Calculated properties

Formula  Space group  Case  Method  Remark  Result
InGaZnO4  P2/m  Sn on Ga's site next to a vacancy of In, an ordered alloy  HSE06  the host may rearrange around Sn_Ga–v_In(+1); Sn_Ga–v_In can rearrange into a lower defect; the host may rearrange around v_In(0)  binding energy of the complex for Sn_Ga (q = +1) + V_In (q = 0) ⇌ (Sn_Ga-V_In) (q = +1) (isolated defects minus complex) 0.21 eV
V1.333Nb3.667Se4  I4/m, no. 87  random solid solution  r2SCAN  -  mean atomic volume 19 Å3/atom
cubic perovskite CaCsF3  Pm-3m, no. 221  interstitial hydrogen (H_i), in the growth that favours it most  r2SCAN with HSE06 band edges  -  defect formation energy with EF halfway between the VBM and CBM 1.59 eV
AsIn  -  interstitial chlorine (Cl_i)  r2SCAN+rVV10 with HSE06 band edges  -  (0/+1) charge transition level above the VBM 0.42 eV; (0/+1) charge transition level below the CBM 0.00 eV